Calculated properties

r2SCAN-D4//ωB97X-D3(BJ) predicts that In(CH3)(NH2)2 + NH3 → In(NH2)3 + CH4 (gas-phase protonolysis) (remark: the same calculation in ωB97M-V missed its lab check on activation energies) has an activation enthalpy at 298 K relative to the separated reactants on the singlet surface of 84.9 kJ mol⁻¹. DD-PBE0 on HSE06 geometries gives a Pt-on-Ge substitution (Pt_Ge) in rutile GeO2 (charge +1, spin 1/2, about D2h symmetry, nucleus: Ge with 6 O at 1.85 to 1.92 Å, 3.48 Å from the atom with the most spin, mean of 4 alike) a ⁷³Ge quadrupolar coupling constant of 15.8 MHz and an atomic spin population (Voronoi partitioning) of -0.002 electrons. PBE0-D3(BJ)/SMD//B3LYP-D4 gives Si-Si bond cleavage in Si(OH)3-SiH(SiH3)2 (a cluster model of silicon) by HF2⁻ in aqueous solution (3 additional explicit H₂O, etchant at 1 mol L⁻¹, associative reaction path) (remark: this method missed its lab check) a maximum Gibbs energy rise from the reactants or any minimum to a later transition state at 25 °C of 50.5 kJ mol⁻¹ and a log10 k (Eyring, per bond, k in s⁻¹, 25 °C, 1 M etchant) of 4.0. r2SCAN+rVV10 predicts that initially bare CoSi2(111), ending in a Si-Co-Si trilayer, after adsorbing 3.6 I per nm² (1.10 nm² cell) (remark: from a provisional projection) has an average Co-Si back-bond ICOHP before surface modification (bonds that stay intact, surface Co that receives 1 added I) of -2.06 eV and a final-state average ICOHP of the unbroken back bonds to Si of surface Co atoms having 1 added I neighbors of -1.86 eV. HISS gives the O_2Ge≡Si• center near the SiO2/Ge(001) interface (1.1 Å into the amorphous SiO2 from interface 2, total charge 0, reaction: Si• + H2 → Si-H + H) (remark: one path at one site in one model; the dangling bond's spin starts on another atom; the bonds that change differ from those named; the same calculation in HSE06 missed its lab check) a reaction energy from isolated reactants to isolated products of 0.65 eV. r2SCAN with HSE06 band edges gives a Ge-on-Mg substitution (Ge_Mg) in ordered Mg0.125Zn0.875Se (No. 216) (ordered alloy, chemical potentials referenced to the elemental phases) (remark: not checked against measurements) a ΔH_f (E_F = E_VBM + E_g/2) of 3.44 eV and an energetically most favorable charge state, Fermi level halfway between VBM and CBM of 1 e. HSE06 gives a Ca–Ta defect pair (Ca_Hf–Ta_Hf) in monoclinic HfO2 (No. 14) (lowest-energy structure taken separately for each charge) (remark: the supercell may bias an open shell's anisotropy; not checked against measurements) a formation energy change ΔE_form at the VBM for defect charge -2 and a -1.5% hydrostatic change in cell volume of 142 meV, a formation energy change ΔE_form at the VBM for defect charge -2 and a +1.5% hydrostatic change in cell volume of -118 meV, a ΔE_form (-2% biaxial strain, (001) plane, q = -2, E_F at VBM) of 402 meV, a ΔE_form (+2% biaxial strain, (001) plane, q = -2, E_F at VBM) of -342 meV, a change in defect formation energy at -1% strain under uniaxial stress along [100], charge state -2, Fermi level at the VBM of 120 meV and a change in defect formation energy at +1% strain under uniaxial stress along [100], charge state -2, Fermi level at the VBM of -122 meV. LC-ωPBE-D3(BJ)/SMD//B3LYP-D4 gives the aqueous oxidation of the Si-Ge bond of SiH3-GeH3 (a cluster model of SiGe) by H2SO5 (3 further explicit waters, etchant at 1 mol/L, its parts already together, one-step oxidation) (remark: this method missed its lab check; the change with temperature is unreliable; ωB97M-V's barriers for Ge and SiGe are far above those from measured etch rates) a log10 of the per-bond transition state theory rate in s⁻¹ at 80 °C with 1 M preformed etchant complex of -10.4 and a log10 of the per-bond transition state theory rate in s⁻¹ at 130 °C with 1 M preformed etchant complex of -8.6.